Formula & Case & Functional & Remark & Result \\
\hline
amorphous Si2N2O with 1.7 NH2, 3.4 OH and 3.4 NH per nm² & recoil ejection of O from the surface, kick along the outward normal to the O atom, which has 2 O-Si bonds to the surface and lies 2.79 Å below the highest atom, 1.18 nm² cell at 0 K, one trajectory after a recoil of 17.06 eV & r2SCAN molecular dynamics & a learned potential made the glass & force pulling the O back (at 3.79 fs) 3.84 eV/Å; force pulling the O back (at 7.83 fs) 8.67 eV/Å; force pulling the O back (at 11.72 fs) 10.31 eV/Å; force pulling the O back (at 17.81 fs) 4.77 eV/Å; force pulling the O back (at 25.45 fs) 1.40 eV/Å; force pulling the O back (at 33.88 fs) 0.98 eV/Å \\
bare hexagonal La2O3(0001) & recoil ejection of O from the surface, kick along the outward normal to the O atom, which has 3 O-La bonds to the surface and is outermost, 1.20 nm² cell at 0 K, one trajectory after a recoil of 10.56 eV & r2SCAN molecular dynamics & - & force pulling the O back (at 48.08 fs) 0.67 eV/Å; force pulling the O back (at 57.44 fs) 0.46 eV/Å \\
initially bare Al(111), then modified (added O: 10.9 per nm²) & recoil ejection of O from the surface, kick along the outward normal to the O atom, which has 3 O-Al bonds to the surface and lies 0.02 Å below the highest atom, 0.83 nm² cell at 0 K, one trajectory after a recoil of 10.81 eV & r2SCAN molecular dynamics & - & force pulling the O back (at 57.97 fs) 0.52 eV/Å; force pulling the O back (at 73.2 fs) 0.34 eV/Å \\